Simulation summary

When an In atom (with a share of the trapped electrons; neighbours O at 2.04 and 2.19 Å; nearest metal In at 2.86 Å; 1.75 Å from the defect) at an O vacancy (charge 0; the missing O was bonded to 2 In and 2 Zn; nearest metals In at 1.8 Å, In at 2.2 Å, Zn at 2.5 Å and Zn at 2.6 Å) in a-InGaZnO₄ (low density, 5.24 g/cc) is calculated with LAK on r2SCAN geometries (remark: such values missed their lab check, which had only other elements; a learned potential made the glass; the sign means little, as η is near 1), the quadrupole coupling C_Q of ¹¹⁵In is -511 MHz and the field-gradient asymmetry η is 0.96.

When an indium–phosphorus divacancy in indium phosphide (charge +1, spin 1/2, about Cs symmetry, nucleus: P with 4 In at 2.56 Å, 4.09 Å from the atom with the most spin, mean of 2 alike) is calculated with HSE06 (remark: the isotropic part lacks core polarization), the principal ³¹P hyperfine value (smallest in size) is 10.5 MHz, the principal ³¹P hyperfine value (middle in size) is 11.1 MHz and the principal ³¹P hyperfine value (largest in size) is 60.2 MHz.

When Pt_2/β-Si₃N₄(0001) (bare surface) (putative global minimum, unreacted with the surface) is calculated with rev-vdW-DF2 (remark: the same calculation in r2SCAN+rVV10 missed its lab check; the program warned about an electronic state; a cluster changed between flat and heaped in this method; the surface is metastable, as it has a lower form), the binding energy per atom against free atoms (positive if bound) is 5.72 eV.

We ran r2SCAN with HSE06 band edges on As-site Bi in gallium arsenide and found that its only stable charge is 0.00 e.

When dimolybdenum nitride in I4₁/amd, No. 141 (structure optimized with r2SCAN) is calculated with r2SCAN + Boltzmann transport with a constant mean free path (remark: this method missed its lab check; the lattice has imaginary phonons at 295 K in one or more functionals), the ordinary weak-field Hall coefficient at 295 K (negative if electron-like) (field along a) is -1.37 ×10⁻¹⁰ m³/C, the ordinary weak-field Hall coefficient at 295 K (negative if electron-like) (field along c) is -1.73 ×10⁻¹⁰ m³/C and the ordinary weak-field Hall coefficient at 295 K (negative if electron-like) (averaged over directions) is -1.49 ×10⁻¹⁰ m³/C.

When the reaction AlH2(Me-amd)* → AlH2* + Me-amd* on Ir(111) (Me-amd: N,N'-dimethylacetamidinate) is calculated with harmonic transition-state theory on optB88-vdW//rev-vdW-DF2 (remark: the same calculation in rev-vdW-DF2 missed its lab check on barriers; a bond is so stretched that an adsorbate may be little more than its pieces), the log10 of the forward rate constant in s⁻¹ (200 °C) is 2.7, the log10 of the forward rate constant in s⁻¹ (300 °C) is 3.9, the log10 of the forward rate constant in s⁻¹ (400 °C) is 4.8 and the log10 of the backward rate constant in s⁻¹ (300 °C, per site at unit coverages) is 10.0.

We ran r2SCAN+rVV10//rev-vdW-DF2 on the TiSi(210) surface reaction SiBr₂Cl₂* → SiBr₂Cl* + Cl* (Si-terminated slab, cell edges b < c < a) (remark: the same calculation in rev-vdW-DF2 missed its lab check; only an estimate, as no saddle converged) and found that its activation barrier from the adsorbed reactant is 0.40 eV and its energy of the transition state relative to the gas-phase reactant is -0.32 eV.

When charge-compensated Al/Si co-doped polar orthorhombic ZrO₂ (Pca2_1) with Al on 12.5% and Si on 6.25% of cation sites and vacancies on 3.12% of O sites (no applied stress, one quasirandom Zr₂₆Al₄Si₂O₆₂ supercell, single-domain homogeneous reversal by way of the T phase (P4_2/nmc)) is calculated with r2SCAN+rVV10 (remark: not checked against measurements; the polar phase is strongly distorted; the tetragonal structure is distorted; the reversed state isn't stable), the barrier to reach the tetragonal phase is 6.1 meV per formula unit.

We ran HISS on the Rh interstitial in silicon (total magnetic moment 2 μB for q = +1 and 1 μB for q = 0) and found that its mass-weighted displacement ΔQ between the charge states (+1/0) is 1.68 amu^½ Å and its largest displacement of an atom between the charge states (+1/0) is 0.14 Å.

We ran r²SCAN on an isolated 1.98 nm thick (110) slab of copper dialuminide in I4/mcm, No. 140 (19 atomic layers thick, terminated on each side by Al 0.77 Å above the next Cu plane before relaxation, current in the [1-1-1] direction at 300 K) (remark: not checked against measurements) and found that its ballistic conductance per width is 22.2 G₀/nm, its ballistic conductance per cross-sectional area is 0.870 ×10¹⁵ S/m², its ratio to the bulk's ballistic conductance per area is 0.910 and its ratio to the bulk's conductivity (at the same constant relaxation time) is 0.754.

When B1-phase AlN with Lu occupying 8.33% of cation sites (zero stress, one Al₄₄Lu₄N₄₈ special quasirandom structure (SQS)) is calculated with r²SCAN (remark: not checked against measurements), the lattice constant a is 4.118 Å.

When MoHCp adsorbed on Si-terminated tetragonal MoSi2(112) is calculated with rev-vdW-DF2 (remark: this method missed its lab check), the formation energy (against Mo(s), CH4(g) and H2(g)) is 3.65 eV.

When the elementary step SiHCl₂* → SiHCl* + Cl* on the Ni-terminated (100) surface of δ-Ni₂Si (axes b < a < c) is calculated with rev-vdW-DF2 (remark: this method missed its lab check), the activation barrier from the adsorbed reactant is 0.22 eV.

We ran ωB97M-V//ωB97X-D3(BJ) on gas-phase AuCl₂ fragmenting into AuCl and atomic chlorine (remark: not checked against measurements) and found that its bond dissociation energy at 0 K is 2.35 eV.

We ran transition-state theory on r2SCAN-D4//PBE0-D3(BJ) on the gas-phase reaction Al(NEtMe)3 → Al(NHMe)(NEtMe)2 + C2H4 (remark: not checked against measurements) and found that its log10 of the high-pressure rate constant in s⁻¹ (200 °C) is -16.9, its log10 of the high-pressure rate constant in s⁻¹ (300 °C) is -11.6 and its log10 of the high-pressure rate constant in s⁻¹ (400 °C) is -7.9.

When an isolated pair of neutral Fe and Rb atoms (lowest electronic state found, head-on collision, by centre-of-mass energy) is calculated with scalar-relativistic MP2 (remark: not checked against measurements), the distance of closest approach (at 1 eV) is 2.075 Å, the distance of closest approach (at 3 eV) is 1.807 Å, the distance of closest approach (at 100 eV) is 1.018 Å, the distance of closest approach (at 300 eV) is 0.801 Å, the distance of closest approach (at 1000 eV) is 0.578 Å and the distance of closest approach (at 3000 eV) is 0.3999 Å.

When gaseous Se(iPr)2 is calculated with PBE0-D3(BJ), the Se-C distance (centre to ligand) is 1.965 Å, the intrinsic atomic orbital charge on the central Se is 0.07 e and the Bader charge on the central Se is 0.10 e.

When gaseous Ru(NH2)2 (name: diamidoruthenium) is calculated with CCSD(T)//ωB97X-D3(BJ) (remark: not checked against measurements; a ground state's spin is unsure), the vertical ionization energy is 7.39 eV, the adiabatic ionization energy is 7.23 eV and the vertical electron affinity is 0.78 eV.

We ran HISS + transition-state theory with a kT/h prefactor on a near-interface Ga dangling bond backed by three N, Si₃N₄ on the polar faces of GaN (0.6 Å into the GaN from interface 1, the Ga face, (0001), of GaN against Si3N4, total charge 0, reaction: Ga• + H2 → Ga-H + H) (remark: one path at one site in one model; the released atom ends up bonded, not free; not checked against measurements) and found that its log10 of the zero-point-corrected forward rate per second (at 125 °C) is 6.6, its log10 of the zero-point-corrected forward rate per second (at 400 °C) is 9.4, its log10 of the zero-point-corrected reverse rate per second (at 125 °C) is -2.6 and its log10 of the zero-point-corrected reverse rate per second (at 400 °C) is 4.0.

When zinc blende ZnO with Li on 16.7% of the cation sites and B on 16.7% of the cation sites (stress-free, one quasi-random Zn32Li8B8O48 cell) is calculated with r2SCAN+rVV10, the effective coordination number of O is 2.5 and the mean bond length of O is 1.673 Å.

When SOCl₂ adsorbed on the hydroxylated monoclinic ZrO₂ (-111) surface (4.5 bridging OH/nm²) (coverage 0.75 per nm², reacted: split into SO (on O and Zr), HCl (with H from the surface, on Zr) and Cl (on Zr), 2 S-Cl bonds opened) is calculated with rev-vdW-DF2//r2SCAN+rVV10 (remark: not checked against measurements; other products may be lower), the reactive adsorption energy from the gas (negative if exothermic) is -2.39 eV.

When MoCl5 adsorbed on a full inhibitor layer of 3-hexyne (bound by hexyne → C6H9* + ½ H2; 2.7 per nm²) on bare (111) face of copper (1.48 nm² surface unit cell) is calculated with r2SCAN+rVV10, the shortest distance from the molecule's Cl to the surface's Cu is 2.57 Å, the height of the precursor's Mo above the undisturbed layer's top heavy atom is 1.0 Å and the net Bader charge of the adsorbed molecule is -0.81 e.

We ran r²SCAN on an O atom (bonded to 3 In; 3.97 Å from the defect) at interstitial H (charge -1; as H on metal; nearest metals In at 1.8 Å, In at 2.0 Å, In at 2.8 Å, In at 3.0 Å and In at 3.4 Å) in amorphous oxide with a metal composition of In:Ga:Zn = 3:1:2 (remark: not checked against measurements; a learned potential made the glass; usually not the lowest form at this charge; includes a lasting rearrangement of the glass; without the cell's charged background, about 0.2 eV higher per unit of positive charge; with the core hole its sign may differ) and found that its initial-state O 1s binding-energy shift (relative to its element's mean in the defect-free film) is -0.53 eV and its initial-state O 1s binding-energy shift (relative to the same atom without the defect) is -0.07 eV.

When the etch step (*Ge)2(*SiH)GeF + HF(g) + H2O(g) → (*Ge)2GeF2 + *SiH2 + H2O(g) (HF breaking the Ge-Si dimer bond, with H2O as the proton's relay) on Si₀.₅Ge₀.₅(100)-(2×1), with one H on each dimer atom (surface unit cell of 1.22 nm²) is calculated with ωB97M-V//r2SCAN+rVV10 (remark: not checked against measurements; one random arrangement of the alloy), the co-adsorption energy of both molecules before reaction (negative if bound) is -0.92 eV, the reaction energy (from the separated reactants to the separated products) is -0.85 eV, the reaction energy (from the separated reactants to the adsorbed products, before desorption) is -1.17 eV and the desorption energy of the gaseous product is 0.32 eV.